{"formula": "TlNbO2F2", "sg": "P31m, No. 157", "xc": "r²SCAN+rVV10", "average volume per atom [Å³ per atom]": 16.2}
{"formula": "Dy3Ga2Sn3(11-20)", "sg": "P-62m, No. 189", "xc": "r2SCAN meta-GGA", "γ_surf [J/m2]": 1.05}
{"formula": "LiGaGeO4", "sg": "P4122", "xc": "HSE06 hybrid DFT", "formation energy from the elements [eV per atom]": -1.94}
{"formula": "HgBeTe2", "sg": "I-42d", "case": "(114) surface", "xc": "r2SCAN meta-GGA", "γ_surf [J/m2]": 0.36}
{"formula": "GeNbWO5N", "sg": "Cc, No. 9", "xc": "r²SCANh, of the electrons alone, at long wavelengths", "Δn": 0.156, "refraction index": 2.515}
{"formula": "Mg3Cr2Si3O12 garnet", "xc": "r²SCAN+U", "calculated band gap Eg [eV]": 4.00}
{"formula": "BiCd2SbI4", "sg": "R3m, No. 160", "case": "temperature: 600, bands: hse06, carriers: electrons, doping: 19", "xc": "perturbation theory (r²SCAN)", "optical dielectric constant (AMSET input)": 7.3}
{"formula": "CsBa2I5", "sg": "Cmcm, No. 63", "xc": "HSE06 hybrid DFT", "magnetic moment per atom [μ_B/atom]": 0.00}
{"formula": "Ag2BeGeTe4", "sg": "I-42m, No. 121", "xc": "r2SCAN meta-GGA", "theoretical density [g/cm3]": 5.81, "cohesive energy of the solid [eV per atom]": 2.95, "DOS at the Fermi level [per eV per atom]": 0.114}
{"formula": "TiIr", "sg": "Cmmm", "xc": "r2SCAN meta-GGA", "magnetic moment per atom [μ_B/atom]": 0.00}
{"formula": "Ga2Se5", "sg": "P2_12_12, No. 18", "xc": "r²SCAN+rVV10", "modulus of elasticity in shear [GPa]": 19, "E-modulus [GPa]": 47}
{"formula": "Hf2Sb3(112)", "sg": "P4/nmm, No. 129", "xc": "r²SCAN+rVV10", "γ_surf [J/m2]": 0.90}
{"formula": "RbGeI3", "sg": "R3m, No. 160", "xc": "HSE06 hybrid DFT", "calculated band gap Eg [eV]": 3.77}
{"formula": "HgZnI4", "sg": "I-4", "xc": "r2SCAN meta-GGA", "modulus of elasticity in shear [GPa]": 5, "E-modulus [GPa]": 13}
{"formula": "Pr4BiPdTe3", "sg": "R3m, No. 160", "xc": "r²SCAN+rVV10", "theoretical density [g/cm3]": 7.53, "E_hull (compound itself excluded from the hull) [meV/atom]": 62, "DOS at the Fermi level [per eV per atom]": 0.46}
{"formula": "Ag2MgTe2", "sg": "R-3m, No. 166", "xc": "HSE06+D3", "average volume per atom [Å³ per atom]": 23.8}